Ca3IrAl3Si2, (10-10) film, about 12 Å thick (on the ordered crystal's own axes)
functional: BLYP
electronic density of states near the Fermi level (within about 0.2 eV): 0.617 states/eV per atom

Mg2Pd(100) (space group I4/mcm), 6.3 Å film
functional: HISS
electronic density of states near the Fermi level (within about 0.2 eV): 0.357 states/eV per atom

Y2PtIn (space group P4/mmm)
functional: DFT (r2SCAN)
electronic density of states near the Fermi level (within about 0.2 eV): 0.557 states/eV per atom
avg. Fermi velocity v_F: 5.365 10⁵ m/s

Rh5Pt3 (space group P4/mmm)
functional: DFT (r2SCAN)
electronic density of states near the Fermi level (within about 0.2 eV): 1.618 states/eV per atom